Computed values

CsLiTeBr$_6$ [#149] by G0W0+BSE -> ground-state direct-exciton binding energy 1.171 eV, lowest bright exciton energy 3.629 eV, n$_{BSE}$(589 nm) 2.032
CNAS (Ca$_3$Al$_3$Si$_2$NbO$_{14}$) by HSE06+BSE -> ground-state direct-exciton binding energy 1.613 eV, lowest bright exciton energy 4.041 eV, n$_{BSE}$(589 nm) 1.876
ordered Ga$_{0.4}$Al$_{0.6}$N [#139] by HSE06+BSE -> ground-state direct-exciton binding energy 0.310 eV, lowest bright exciton energy 3.986 eV, n$_{BSE}$(589 nm) 2.378
YMg$_2$SbO$_6$ [#146] by HSE06+BSE -> ground-state direct-exciton binding energy 1.011 eV, lowest bright exciton energy 4.657 eV, n$_{BSE}$(589 nm) 1.951